Computed values

At the r2SCANh level, BeLa7Ca16Sb8O48 [P1, No. 1] shows a mass density of 5.05 g/cm^3 and an E_hull (compound itself excluded from the hull) of 86 meV per atom. According to r2SCAN+rVV10, K3SbS4 [Cmc21] has a mass density of 2.69 g/cm^3, an E_hull (compound itself excluded from the hull) of -42 meV per atom and a cohesive energy per atom of 3.31 eV per atom. According to r2SCAN+rVV10, MgYSi2Te6 [R3, No. 146] has a mass density of 5.02 g/cm^3, a cohesive energy per atom of 3.70 eV per atom and a DOS(E_F) of 0.864 per eV per atom. At the r2SCAN+rVV10 level, MoTe7S4O27F [P1] shows a mass density of 4.52 g/cm^3, an E_hull (compound itself excluded from the hull) of 42 meV per atom and a cohesive energy per atom of 4.17 eV per atom. According to r2SCAN, RhRu15Si16H [I4mm, No. 107] (nonmagnetic calculation) has a mass density of 8.56 g/cm^3, a cohesive energy per atom of 5.92 eV per atom and a DOS(E_F) of 0.209 per eV per atom. According to r2SCAN, GaNi3Mn2 [I4/mmm, No. 139] has a mass density of 8.10 g/cm^3, an E_hull (compound itself excluded from the hull) of 13 meV per atom, a cohesive energy per atom of 4.22 eV per atom and a DOS(E_F) of 0.40 per eV per atom. According to r2SCAN+U, VCuO3 [P-1, No. 2] has a mass density of 4.72 g/cm^3 and an E_hull (compound itself excluded from the hull) of 47 meV per atom. According to r2SCAN+rVV10, ordered Sn0.5Ge0.5F2 [Cmce, No. 64] has a mass density of 4.57 g/cm^3 and a cohesive energy per atom of 4.18 eV per atom. According to r2SCAN+U, MnFeSnSb2P6O24 [R3, No. 146] has a mass density of 3.85 g/cm^3 and an E_hull (compound itself excluded from the hull) of 40 meV per atom. According to HSE06, Y7Cu16O32B [P1, No. 1] has a mass density of 5.92 g/cm^3 and an E_hull (compound itself excluded from the hull) of 78 meV per atom. According to r2SCAN, Sc2Zr3N4 [R-3m] has a mass density of 5.79 g/cm^3, a cohesive energy per atom of 6.72 eV per atom and a DOS(E_F) of 0.337 per eV per atom. At the PBEsol level, GaScBa [P-62m, No. 189] shows a mass density of 4.91 g/cm^3, an E_hull (compound itself excluded from the hull) of 273 meV per atom and a DOS(E_F) of 1.22 per eV per atom. At the r2SCAN level, Zr2Ag3O6 [P6_3/mcm, No. 193] shows a mass density of 5.29 g/cm^3, a cohesive energy per atom of 5.34 eV per atom and a DOS(E_F) of 0.433 per eV per atom. According to r2SCAN, Co5Be4Al [P4/mmm] has a mass density of 6.49 g/cm^3, an E_hull (compound itself excluded from the hull) of 19 meV per atom, a cohesive energy per atom of 4.47 eV per atom and a DOS(E_F) of 0.46 per eV per atom. According to r2SCAN+rVV10, InSbTe4 [P2/m, No. 10] has a mass density of 6.66 g/cm^3, an E_hull (compound itself excluded from the hull) of 93 meV per atom, a cohesive energy per atom of 2.72 eV per atom and a DOS(E_F) of 0.53 per eV per atom. At the r2SCAN+rVV10 level, ZnInO4B [Pnma, No. 62] shows a mass density of 5.68 g/cm^3, an E_hull (compound itself excluded from the hull) of 46 meV per atom and a cohesive energy per atom of 5.25 eV per atom.